DFT results

Al14NiMgTl2F48 in R3m, #160; DFT-r2SCAN (remark: the magnetic order is undecided); magnetic moment: 0.03 μ_B/atom
GaLiSb4 in F222, #22; r²SCAN+rVV10; magnetic moment: 0.00 μ_B/atom
Ir3W2B5 in Amm2, #38; r²SCAN+rVV10; magnetic moment: 0.00 μ_B/atom
Zn3HgSe4 in P-43m, #215; r²SCAN+rVV10; magnetic moment: 0.00 μ_B/atom
Rh3Co2Fe3 in R-3m, #166; DFT-r2SCAN; magnetic moment: 2.07 μ_B/atom
MgSrPF in P4/nmm, #129; DFT-HSE06; magnetic moment: 0.00 μ_B/atom
Ga4Sb3P in I-42m, #121; DFT-r2SCAN; magnetic moment: 0.00 μ_B/atom
Ga4In8Bi4O21 in Cm, #8; DFT-PBEsol; magnetic moment: 0.00 μ_B/atom
W2Zn3Pb2SrO12 in I41/acd, #142; r²SCAN+U; magnetic moment: 0.00 μ_B/atom
ZrSiSe in P4/nmm, #129; r²SCAN+rVV10; magnetic moment: 0.00 μ_B/atom
YB3O6 in R3, #146; DFT-HSE06; magnetic moment: 0.00 μ_B/atom
W6BeO12 in R3, #146; DFT-r2SCAN; magnetic moment: 0.00 μ_B/atom